HSEsol run on Sr3Ga2O6 in P21/c finished: E_f = -2.54 eV per atom
r²SCAN run on CaTi3Bi4 in P-3m1 finished: E_f = -0.27 eV per atom
r²SCAN+rVV10 run on ScTaC in P-3m1 finished: E_f = -0.65 eV per atom
r²SCAN+rVV10 run on La₆CoO₁₂ in R3̄ finished: E_f = -3.05 eV per atom
r²SCAN run on Sc₄Te₂Se₃ in C2/m finished: E_f = -1.72 eV per atom
r²SCAN run on PaVB4 in Pbam finished: E_f = -0.79 eV per atom
r²SCAN+rVV10 run on LiZnPS4 in I-4 finished: E_f = -0.79 eV per atom
r²SCAN+rVV10 run on AuPS₄ in P1̄ finished: E_f = -0.18 eV per atom
r²SCAN run on MgCoNi in Amm2 finished: E_f = -0.06 eV per atom
HSE run on Tl₈TeS₇O₂₄F₈ in Cm finished: E_f = -1.44 eV per atom
r²SCAN run on CdGa₂SnN₄ in I4̄2m finished: E_f = -0.20 eV per atom
r²SCAN run on Fe₂Co₅Si in P4/mmm finished: E_f = -0.23 eV per atom
r²SCAN run on Ba4SnRu3O12 in R-3m finished: E_f = -2.14 eV per atom
r²SCAN run on Hf₄PdCu in Cmmm finished: E_f = -0.33 eV per atom
r²SCAN+rVV10 run on Sc₃CuGa₂ in P3̄m1 finished: E_f = -0.55 eV per atom
r²SCAN+rVV10 run on ZrCuSiAs in P4/nmm finished: E_f = -0.70 eV per atom
r²SCAN run on Na4CrO4 in P-1 finished: E_f = -1.91 eV per atom
r²SCAN run on Ti₆B in P3̄1m finished: E_f = -0.04 eV per atom
r²SCAN+U run on CaLaFeSbO₆ in P1 finished: E_f = -2.62 eV per atom
r²SCAN run on ZrCd in P4/mmm finished: E_f = -0.15 eV per atom
r²SCAN run on Sm₂CuGe₂O₈ in Cm finished: E_f = -2.50 eV per atom
r²SCAN run on NbNi₆Te₂ in I4̄m2 finished: E_f = -0.10 eV per atom
r²SCAN+rVV10 run on Ba3In2Sn3 in Cmcm finished: E_f = -0.72 eV per atom
GGA-PBEsol run on Cu₈Mg₄Ge₄Te₁₅Cl in Cm finished: E_f = -0.24 eV per atom
r²SCAN run on Ca₂Sn in Pnma finished: E_f = -0.77 eV per atom
r²SCAN+rVV10 run on K₂Pd₃Se₄ in Fddd finished: E_f = -0.79 eV per atom
r²SCAN run on Ba₃Ge₂O₇ in I4/mmm finished: E_f = -2.46 eV per atom
BEEF-vdW run on ordered Sn₀.₁₂₅Ge₀.₈₇₅ in P4̄3m finished: E_f = 0.03 eV per atom
HSE run on BeCdGe₂As₄ in I4̄ finished: E_f = -0.15 eV per atom
HSE06+D3 run on Bi₂Te₂S in R3̄m finished: E_f = -0.32 eV per atom
HSE run on AlNbO₄ in Pm finished: E_f = -2.85 eV per atom
r²SCAN run on CaBPO₅ in P3₁21 finished: E_f = -2.87 eV per atom